Calculated properties

Q: What does HSE06+D3 give for PbH3Br (Cmc21) (at 5 GPa)?
A: The calculated band gap is 3.81 eV.

Task: estimate the B3PW91 result for GdSH (P4/nmm, tetragonal).
Answer: calculated band gap 0.78 eV

Q: What does SCAN+rVV10 give for In2Si2O7 (Fd-3m)?
A: The calculated band gap is 2.62 eV.

Q: What does r2SCAN meta-GGA give for ScNiAl2 (Cmcm, orthorhombic) (+3.6% uniaxial deformation along [100])?
A: The calculated band gap is 0.00 eV.

Q: What does HSE06 hybrid DFT give for FeIr4 (C2/m) (-3% biaxial strain in the (001) plane)?
A: The calculated band gap is 0.00 eV.

Q: What does r2SCAN meta-GGA give for CoFe7B4 (Amm2, orthorhombic)?
A: The calculated band gap is 0.00 eV.

Task: estimate the DD-PBE0 result for LaYO3 (R-3) (-0.75% biaxial strain in the (11-20) plane).
Answer: calculated band gap 6.19 eV

Q: What does r2SCAN meta-GGA give for Ba2BiBr (R-3m) (-2% biaxial strain in the (0001) plane)?
A: The calculated band gap is 1.01 eV.

Task: estimate the DSH result for ruthenium tetroxide (RuO4) (C2/c, monoclinic) (pressure: 3 GPa).
Answer: calculated band gap 4.93 eV

Task: estimate the r2SCAN meta-GGA result for PdCu4 (P42/m, tetragonal) (biaxial ε∥ = -1.2%, (001) plane).
Answer: calculated band gap 0.00 eV

Q: What does r2SCAN meta-GGA give for Sc2InSe (R-3m, rhombohedral) ([11-20] axis strained by +3%, remaining dimensions unchanged)?
A: The calculated band gap is 0.00 eV.

Q: What does HSE06 hybrid DFT give for Lu3ScGe4 (Cm, monoclinic) (biaxial ε∥ = -1%, (010) plane)?
A: The calculated band gap is 0.00 eV.

Task: estimate the DSH result for AgZnNbO4 (I-4) (+1.5% biaxial strain in the (001) plane).
Answer: calculated band gap 5.25 eV

Task: estimate the vdW-DF3-opt2 result for Ca2PdAu3Cd2 (P3m1, trigonal).
Answer: calculated band gap 0.00 eV

Q: What does HSE06 hybrid DFT give for Ba2OSe (P4/nmm, tetragonal)?
A: The calculated band gap is 3.10 eV.

Q: What does HSEsol give for TaBAsO (P4/nmm)?
A: The calculated band gap is 0.00 eV.